Calculated properties

With HSE06 (partly with r²SCAN force constants) + T-matrix and Boltzmann transport, we obtain for the Fe_Si defect in 3C-silicon carbide [#216] (uncharged defects, concentration 1×10^20 cm^-3) (remark: the same calculation in r2SCAN missed its lab check; may not be converged in the phonon mesh; from a small supercell, whose images affect the defect strongly) a lattice thermal conductivity κL at 200 K of 474 W/mK, a lattice thermal conductivity κL at 400 K of 229 W/mK and a lattice thermal conductivity κL at 600 K of 157 W/mK.
With ωB97M-V//ωB97X-D3(BJ), we obtain for the gas-phase ion-pair formation e⁻ + Mo(NtBu)2Cl → Mo(NtBu)Cl⁻ + NtBu⁺ (rearranged) + e⁻ (remark: not checked against measurements) a thermochemical onset at 0 K of 8.93 eV.